DFT results

The reaction [C7H8N]* + HfCl4 → Cl* + [C7H8N]HfCl3 at a full inhibitor layer of p-toluidine (bound by toluidine + OH* → C7H8N* + H2O; 4.2 per nm²) on a-HfO$_{2}$ with an OH site density of 6.7 sites/nm² (supercell area of 1.19 nm²) was studied in optB88-vdW//r2SCAN+rVV10 (remark: not checked against measurements; one patch of a glass that a learned potential made), where its ΔE$_{r}$ for forming the adsorbed products from the non-interacting reactants equals -0.23 eV and its reaction energy to the fully separated products, referenced to the separated reactants equals 0.74 eV.

The reaction Co(CO)2* + H2 → Co(CO)(H2)* + CO (with the co-reactant's H-H bond parted) on methylated amorphous SiO2 (a model of SiOCH), with 2.8 Si-CH3 and 1.4 OH per nm², carrying the product of O-H* + CoCp(CO)2 → O-Co(CO)2* + CpH (supercell area of 1.45 nm²) was studied in rev-vdW-DF2//r2SCAN+rVV10 (remark: not checked against measurements; a structure isn't fully relaxed; one patch of a glass that a learned potential made; the slab may have a lower form), where its reaction energy to the fully separated products, referenced to the separated reactants equals 1.27 eV.

Within rev-vdW-DF2//r2SCAN+rVV10, the reaction Mo(CO)6 → Mo(CO)5* + CO* at a full inhibitor layer of benzenethiol (bound by PhSH → C6H5S* + ½ H2; 2.8 per nm²) on TiN (100), bare (supercell area of 1.78 nm²) (remark: not checked against measurements; the inhibitors move aside, over an unknown barrier) is found to have a ΔE$_{r}$ for forming the adsorbed products from the non-interacting reactants of 0.28 eV.